Calculated properties

formula	space group	system	theory	remark	result
Si(111), with one H on each top Si atom, after replacing 5.2 H per nm² by Br	-	1.15 nm² cell	r²SCAN+rVV10	from a provisional projection	Br-Si ICOHP (avg.), added Br attached to 1 Si -6.23 eV; ICOBI bond index of the Br–Si bonds, averaged over added Br with Si coordination number 1 0.92
m-Hf0.5Zr0.5O2 (001) slab in vacuum (P21/c, 2 cation layers)	-	Hf/Zr alternating plane by plane, lateral cell relaxed, areas of the unrelaxed cut, unpassivated	PBEsol on r²SCAN+rVV10 geometries	not checked against measurements; the film left that phase as it relaxed, and what it became depends on the search	surface excess energy per unit area relative to the parent crystal, averaged over both sides 0.797 J/m²; total energy relative to the bulk m-phase (P21/c) 662.1 meV per cation; magnitude of the vacuum-level offset between the two faces 0.00 eV
low-density non-crystalline InGaZnO4 (mass density 5.53 g/cm³)	-	In atom (bonded to 6 O at 2.08 to 2.28 Å), no defects, quench #2	r²SCAN with semicore states	such values missed their lab check, which had only other elements; a learned potential made the glass; the sign means little, as η is near 1	quadrupole coupling constant C_Q of ¹¹⁵In -175 MHz
4H-SiC	P63mc	interstitial O, 4H polytype, charge 0, Cs symmetry, local vibrational mode: the only one, an asymmetric C-O-Si stretch	PBEsol at r²SCAN's lattice	-	harm. freq. 1244 cm⁻¹
splitting of a free C2F5I molecule into neutral CF3CFI and F fragments	-	parent molecule: pentafluoroiodoethane	ωB97M-V//ωB97X-D3(BJ)	not checked against measurements	0 K bond dissociation energy 4.90 eV
wurtzite ZnO	-	(Mg_Zn + H_i) complex, charge +1, Cs symmetry, local vibrational mode: the highest of 7 found about its light atoms, mainly a stretch of O-H	DFT-r2SCAN	-	v = 0 → 1 transition wavenumber in this mode's one-dimensional anharmonic potential 3510 cm⁻¹; anharmonic wavenumber of the first overtone 6833 cm⁻¹; ν_anh(0→1) with D replacing H 2589 cm⁻¹; anharmonicity-corrected H/D isotopic wavenumber ratio 1.356; (ν_anh − ν_harm)/ν_harm -4.9 %
wurtzite AlN	-	point defect Cl_N, charge -1, spin 1/2, about Cs symmetry, nucleus: Al with 3 N at 1.88 to 1.97 Å and 1 Cl at 2.36 Å, 2.94 Å from the atom with the most spin, mean of 2 alike	r²SCAN on HSE06 geometries	the isotropic part lacks core polarization	a_iso(²⁷Al) 199 MHz; ²⁷Al anisotropic hyperfine constant b (A∥ = a + 2b) 17.8 MHz
CHCHCHC(CH)CHC* + O* -> CCHCHC(CH)CHC* + OH* on Rh (111)	-	-	optB88-vdW//rev-vdW-DF2	the same calculation in rev-vdW-DF2 missed its lab check	energy barrier measured from the isolated adsorbed reactants 1.51 eV